Calculations on Ga<sub>3</sub>Ni<sub>9</sub>B<sub>2</sub>C (space group P-3m1) with PET-OMat-S (machine-learned potential) (remark: doubtful: the cell and its end members may not have kept one structure) yield an energy of mixing ΔE<sub>mix</sub> (reference states: Ni<sub>3</sub>GaC and Ni<sub>3</sub>GaB, both in space group Pm-3m) of 0.960 meV per atom.